First-principles data

ZrSi2 (Cmcm), dissolved Ti, rich limits set by the pure elements or spontaneous vacancies, ignoring other compounds
functional: optB86b-vdW on r2SCAN geometries
remark: the same calculation in r2SCAN missed its lab check
activation energy for Zr-vacancy-mediated diffusion at equilibrium under Zr-rich conditions, referenced to the most stable site: 9.22 eV
equilibrium activation energy Q for diffusion via Zr vacancies in the Si-rich limit, measured from its lowest-energy site: 6.27 eV

ZrB2 (P6/mmm), dissolved Cr, rich limits set by the pure elements or spontaneous vacancies, ignoring other compounds
functional: r²SCAN
remark: this method missed its lab check; may not be converged with the cell's size; this route is in doubt
activation energy for Zr-vacancy-mediated diffusion at equilibrium under Zr-rich conditions, referenced to the most stable site: 10.23 eV
equilibrium activation energy Q for diffusion via Zr vacancies in the B-rich limit, measured from its lowest-energy site: 7.03 eV

ZrC (Fm-3m), dissolved Pd, rich limits set by the pure elements or spontaneous vacancies, ignoring other compounds
functional: PBEsol on r2SCAN geometries
remark: the same calculation in r2SCAN missed its lab check; this route is in doubt
activation energy for Zr-vacancy-mediated diffusion at equilibrium under Zr-rich conditions, referenced to the most stable site: 11.28 eV
equilibrium activation energy Q for diffusion via Zr vacancies in the C-rich limit, measured from its lowest-energy site: 8.38 eV

ZrN (Fm-3m, no. 225), Be impurity, rich limits set by the pure elements or spontaneous vacancies, ignoring other compounds
functional: PBEsol on r2SCAN geometries
remark: the same calculation in r2SCAN missed its lab check
activation energy for Zr-vacancy-mediated diffusion at equilibrium under Zr-rich conditions, referenced to the most stable site: 7.13 eV
equilibrium activation energy Q for diffusion via N vacancies in the Zr-rich limit, measured from its lowest-energy site: 2.92 eV
equilibrium activation energy Q for diffusion via Zr vacancies in the N-rich limit, measured from its lowest-energy site: 3.03 eV
activation energy for N-vacancy-mediated diffusion at equilibrium under N-rich conditions, referenced to the most stable site: 10.71 eV